ScRuGe (P-62m), element: Ge | r2SCAN, harmonic | 1D u_rms(Ge) at 298 K (r2SCAN) 0.07 angstrom
TbIrGe (#62), element: Ge | r2SCAN, harmonic | 1D u_rms(Ge) at 298 K (r2SCAN) 0.074 angstrom